Calculations on the (100) surface of CeRuSi3 in I4mm (6.2 Å film) with DFT-PBEsol yield a N(E) within ~0.2 eV of EF of 1.700 states/eV per atom. Calculations on Ti2Hf2N3 in #12 with optB88-vdW yield a N(E) within ~0.2 eV of EF of 0.451 states/eV per atom. Calculations on the (100) surface of TaMo2B2 in P4/mbm (9.1 Å film) with DFT-r2SCAN yield a N(E) within ~0.2 eV of EF of 0.547 states/eV per atom. Calculations on a (001) slab of In2PdCa (approx. thickness 8 Å, Sn instead of the outermost In) with DFT-PBEsol yield a N(E) within ~0.2 eV of EF of 0.738 states/eV per atom. Calculations on AlZn3 (1 1 0) in #123 (11.8 Å thin film) with DFT-HSE06 yield a N(E) within ~0.2 eV of EF of 0.276 states/eV per atom. With DFT (LDA), we obtain for AlRuZr4C2 (11-20) in #187 (8.1 Å thin film) a N(E) within ~0.2 eV of EF of 0.671 states/eV per atom. With DFT-HSE06, we obtain for RhNbZr2 (1 1 0) in #123 (7.0 Å thin film) a N(E) within ~0.2 eV of EF of 1.176 states/eV per atom. Calculations on the (010) surface of Fe5PtPdNi3 in Amm2 (7.2 Å film) with SOGGA yield a N(E) within ~0.2 eV of EF of 1.028 states/eV per atom, a spin polarisation near the Fermi level of -61.77 % and a largest atomic spin magnetic moment of 3.022 Bohr magnetons. Calculations on MoTaN in #160 with DFT-HSE06 yield a N(E) within ~0.2 eV of EF of 0.497 states/eV per atom and an average Fermi velocity of 4.132 10⁵ m/s. Calculations on the (001) surface of TaNbWMo3 in P21/m (8.5 Å film) with vdW-DF2 yield a N(E) within ~0.2 eV of EF of 0.972 states/eV per atom. With DFT-PBEsol, we obtain for Fe5B2 (1 0 0) in #65 (4.3 Å thin film) a N(E) within ~0.2 eV of EF of 1.028 states/eV per atom, a spin polarisation near the Fermi level of -52.23 % and a largest atomic spin magnetic moment of 2.909 Bohr magnetons. With r²SCAN+D3(BJ)+SOC, we obtain for Zn4Pt5Sc in #123 a N(E) within ~0.2 eV of EF of 0.294 states/eV per atom.